Calculations on InBiSe2 in Pm with r2SCAN+SOC (remark: doubtful: it includes the strain energy of another functional's geometry) yield an energy relative to the R3m ordering with 40% unlike pairs of 19.80 meV atom⁻¹. With PBEsol0, we obtain for In2Al5Sb6As in R3m ((0001) plane strained biaxially by -1.5%) a calculated Eg^dir of 1.317 eV.